Calculated properties

Calculations on bis(acetylacetonato)dicarbonylruthenium adsorbed on amorphous Al2O3 with 7.2 OH per 100 Å² of surface (supercell area of 2.22 nm²) with r2SCAN+rVV10 (remark: one patch of a glass that a learned potential made; the slab has a lower form) yield a shortest distance from the molecule's O to the surface's H of 1.77 Å and a net Bader charge of the adsorbed molecule of 0.00 e.
Calculations on tricarbonyl(trimethylenemethane)ruthenium adsorbed on OH/H2O-terminated GaN(0001), with OH on 3/4 and H2O on 1/4 of the topmost Ga atoms (supercell area of 1.05 nm²) with r2SCAN+rVV10 (remark: the polar slab has an unscreened field; the slab has a lower form) yield a shortest distance from the molecule's O to the surface's H of 2.24 Å and a net Bader charge of the adsorbed molecule of 0.00 e.